Computed values

Within r2SCAN meta-GGA, boron carbide in Cm is found to have a net spin moment of 0.0 μ_B/atom.
Within r2SCAN meta-GGA, Al3Cl3I12La2 in R32 is found to have a signed distance to the hull of all other phases (positive above) of 25 meV per atom.
BeCs2CuF6 in P2_1/m was studied in r2SCAN meta-GGA, where its V/N equals 18 A^3/atom.
FeLa2N6Re in Fm-3m was studied in r2SCAN meta-GGA, where its G-modulus equals 116 GPa and its elastic modulus equals 298 GPa.